Calculated properties

monoclinic Al3B2As5 (Cm) was studied in DFT-r2SCAN, where its a-axis length equals 6.591 Å, its cell parameter along the b axis equals 18.71 Å and its unit-cell edge length c equals 3.726 Å.
Within DFT-r2SCAN, cubic Co2MnV (Fm-3m) is found to have an a-axis length of 5.747 Å, a crystallographic density Dx of 7.828 g/cm3, a ⟨dNN⟩ of 2.489 Å and an average nearest-neighbor distance around V (CN = 8) of 2.489 Å.
Within DFT-r2SCAN, tetragonal SnIn2Mg9 (P4/mmm) (remark: doubtful: the k-mesh, or the interpolation on it, may be too coarse) is found to have an a-axis length of 4.447 Å and a unit-cell edge length c of 13.47 Å.
Within DFT-r2SCAN, In-site Ga (site 4 of 4) in triclinic AlIn4AsSb4 (P1) (1 of 12 replaced) is found to have an a-axis length of 4.495 Å, a cell parameter along the b axis of 6.349 Å, a unit-cell edge length c of 11.87 Å, a ⟨dNN⟩ (dopant site, 4-fold coordination) of 2.666 Å and an atomic volume change ΔΩ/Ω0 of -1.315 %.